Computed values

According to WC, ordered In0.5Ga0.5VO4 (No. 12) (remark: doubtful: it includes the strain energy of another functional's geometry) has a formation energy of -2.15 eV per atom. At the PBEsol level, BaGe2O5 (No. 2) shows an orientationally averaged electronic relative permittivity εr,∞ of 4.289 and an orientationally averaged refractive index in the long-wavelength limit of 2.071. At the HSE06+D3(BJ) level, W2Mo2Se7S (P1) shows a calculated band gap of 1.21 eV. At the HSE06 level, Rb2N3I (No. 127) shows a length of lattice vector a of 6.340 Å, a unit cell dimension c of 8.170 Å, a calculated density of 3.437 g/cm³ and an average nearest-neighbour interatomic distance of 2.274 Å. At the PBEsol level, Cd2HfSnO6 (No. 146) (-1.5% (0001) biaxial strain) shows a strain energy of 5.715 meV per atom and an average in-plane stress (tensile positive) of -4.904 GPa. According to rVV10, Pb3Zn3Te4Se2 (P1) has a V/N of 33.7 Å³/atom. At the HSEsol level, ZrS2 (R-3m) shows a calculated band gap of 1.49 eV. Measurements on ZrS2 (1T, P-3m1) find a band gap of 1.68 eV. According to LDA, GaZn5 (No. 164) (in the GaAl5 lattice) has a D(E) averaged from about 0.2 eV below to about 0.2 eV above EF of 0.314 states/eV per atom.